DFT (PBEsol) predicts that randomly distributed substitutional Rh on W sites in cubic W (No. 229) (3.0 defects per 100 lattice sites) has an RMS atomic displacement from lattice sites of 0.02 Å and a greatest principal strain in any simulation cell with respect to the perfect crystal of equal volume, uncertain by ≤2 points of 0.1 %. DFT (PBEsol) gives randomly distributed substitutional Mo on Ru sites in hexagonal Ru (No. 194) (3.1 defects per 100 lattice sites) an RMS atomic displacement from lattice sites of 0.01 Å and a greatest principal strain in any simulation cell with respect to the perfect crystal of equal volume, uncertain by ≤2 points of 0.1 %.